LaTaGe, (100) film, about 8 Å thick (on the ordered crystal's own axes), with Sc for the outermost La / HSE06 hybrid DFT / workfunction: 4.24 eV
hexagonal Ba4GaGe7 (P-6m2) / r2SCAN meta-GGA / DOS near E_F (about ±0.4 eV): 0.511 states/eV per atom
orthorhombic lanthanum yttriate (Pnma) / r2SCAN meta-GGA / enthalpy of formation: -3.83 eV atom⁻¹
ScPdSi (Pnma) / SevenNet-l3i5 (machine-learned potential) / volume: 16.7 Å3/atom
ScZrRuIn (P4mm), (110) surface, 9.1 Å film / r2SCAN+SOC / workfunction: 4.07 eV
Zr3Au2Zn4, film with its surfaces parallel to the (001) planes, thickness ≈ 14 Å, indexed as {10-11} in the underlying hexagonal cell / HSE12s / calculated E_g: 0.00 eV
orthorhombic LiUFe4P4 (Cmmm) / DFT-LDA (remark: doubtful: it includes the strain energy of another functional's geometry) / energy of mixing ΔE_mix (reference states: UFe2P2 and LiFe2P2, both in space group I4/mmm): -9.997 meV/atom
tetragonal CoPt4 (I4/m) / DFT (PBEsol) / second-order elastic constant C13: 228.9 GPa / second-order elastic constant C33: 352.7 GPa / second-order elastic constant C44: 129.1 GPa / maximum atom-resolved spin moment: 1.986 μB / Poisson's ratio (Hill): 0.340 / longitudinal sound velocity v_l (polycrystalline): 4.517 km s⁻¹
full-Heusler MnCo2Si, Cd substitutional on Mn, doped with 25% cadmium / DFT (PBEsol) / DOS near E_F (about ±0.4 eV): 0.458 states/eV per atom / spin polarization P close to the Fermi level: 48.27 % / cell spin magnetic moment: 15 μB / maximum atom-resolved spin moment: 2.775 μB
orthorhombic Ga3NPSb (Imm2) / HSE03 / calculated E_g: 0.00 eV
triclinic HfZr2S3Te3 (P1), Se substitutional on S (next to 2 Hf and 1 Zr), 1 out of 12 / HSEsol / DOS near E_F (about ±0.4 eV): 0.125 states/eV per atom
Ba2PdGe (R3m) / WC / DOS near E_F (about ±0.2 eV): 0.465 states/eV per atom / average v_F: 3.849 10⁵ m/s
rhombohedral Lu2Te3 (lutetium sesquitelluride) (R-3), (11-20)-oriented surface, 3.7 Å thick layer / HSE06 hybrid DFT / calculated E_g: 1.75 eV
Hf2ZnIn, film with its surfaces parallel to the (110) planes, ~8 Å thick, outermost In replaced by Al / HSE06 hybrid DFT / DOS near E_F (about ±0.2 eV): 0.730 states/eV per atom
hexagonal Ti4CuGaN2 (P-6m2), Au substitutional on Cu, 1 out of 4 / DFT (PBEsol) / DOS near E_F (about ±0.4 eV): 0.543 states/eV per atom
Ta3MoSi2 (Fmm2), (110) surface, 6.5 Å film / HSE12s+SOC / workfunction: 4.14 eV
monoclinic Au7Ag3 (C2/m), Cd substitutional on Ag (next to 2 Ag and 10 Au), doped with 16.7% cadmium / MS1 (remark: doubtful: the k-mesh, or the interpolation on it, may be too coarse) / DOS near E_F (about ±0.4 eV): 0.263 states/eV per atom
trigonal Cs3F2Cl (P-3m1), (11-20)-oriented surface, 11.0 Å thick layer / r2SCAN meta-GGA / CBM depth below vacuum: 0.58 eV
monoclinic Ti3CuAl2 (P2/m), (001)-oriented surface, 6.8 Å thick layer / r2SCAN meta-GGA / DOS near E_F (about ±0.2 eV): 1.120 states/eV per atom
orthorhombic PtAuAg2 (Pmm2), neutral Ag-site vacancy (next to 6 Ag, 2 Au and 4 Pt), simulation box of 32 atoms / r2SCAN meta-GGA / average outward relaxation of the first-neighbor shell around the defect: -0.042 angstrom / largest atomic shift in the host crystal: 0.166 angstrom
orthorhombic Pt10LiPdAg4 (Cmmm) / PET-OMat-S (machine-learned potential) / volume: 15.8 Å3/atom
cubic Ti2WAl (Fm-3m), neutral Al-on-W antisite, simulation box of 32 atoms / r2SCAN meta-GGA / DOS near E_F (about ±0.4 eV): 0.542 states/eV per atom
hexagonal W2Ru3Co3 (P-6m2) / TM / DOS near E_F (about ±0.4 eV): 0.882 states/eV per atom
Heusler NbRu2Al, vanadium substitutional on Ru, 1 out of 16 / DFT (PBEsol) / energy of substitution: 1.38 eV